Simulation summary

Ta3WMo in C2/m, (001) surface, 11.1 Å film | EAM (force field) | surface energy σ 2.85 J/m²
Ba5As2 in C2/c, (001) surface, 4.3 Å film | PET-OMat-S (machine-learned potential) | surface energy σ 0.27 J/m²
KCuTe in P63/mmc, (11-20) surface, 11.0 Å film | DFT-r2SCAN | surface energy σ 0.38 J/m²
LiFePb<sub>2</sub>O<sub>6</sub>(010) surface in C2/c, 7.9 Å film | PET-OMat-S (machine-learned potential) (remark: not the ground state) | surface energy σ 0.72 J/m²
Mg2CdZn2Se5 in I-4m2, (100) surface, 8.2 Å film | DFT-HSE06 | surface energy σ 0.39 J/m²
KZnP(11-20) surface in P-6m2, 10.1 Å film | r2SCAN+rVV10 | surface energy σ 0.71 J/m²
Sn<sub>2</sub>BiSbTe<sub>5</sub>(010) surface in Cm, 12.4 Å film | DFT-PBEsol | surface energy σ 0.23 J/m²
FrLuS2 in P63/mmc, (11-20) surface, 7.9 Å film | DFT-r2SCAN | surface energy σ 0.48 J/m²
Pd6Zn2B in Fm-3m, (111) surface, 9.1 Å film | BEEF-vdW (remark: doubtful: it includes the strain energy of another functional's geometry) | surface energy σ 1.22 J/m²
Pt2ZnGa2 in P4/mbm, (100) surface, 3.5 Å film | vdW-DF-C09 (remark: doubtful: it includes the strain energy of another functional's geometry) | surface energy σ 1.86 J/m²
BeCd<sub>4</sub>SSe<sub>4</sub>(11-20) surface in R3m, 4.1 Å film | DFT-r2SCAN | surface energy σ 0.26 J/m²
Sr<sub>2</sub>PdGa<sub>3</sub>(11-20) surface in P-6m2, 4.3 Å film | r2SCAN-L (remark: doubtful: it includes the strain energy of another functional's geometry) | surface energy σ 0.80 J/m²
Sc4Pd2AgIn in R-3m, (10-10) surface, 4.1 Å film | DFT-PBEsol | surface energy σ 1.39 J/m²
ZrS in P4/nmm, (100) surface, 12.5 Å film | DFT (LDA) (remark: doubtful: it includes the strain energy of another functional's geometry) | surface energy σ 1.59 J/m²
HgZn<sub>3</sub>S<sub>3</sub>Se(11-20) surface in R3m, 5.9 Å film | PET-MAD-S 1.6+D3(BJ) (machine-learned potential) | surface energy σ 0.56 J/m²
Ni2CuAl4 in R-3m, (10-11) surface, 10.4 Å film | r2SCAN-L (remark: doubtful: it includes the strain energy of another functional's geometry) | surface energy σ 1.79 J/m²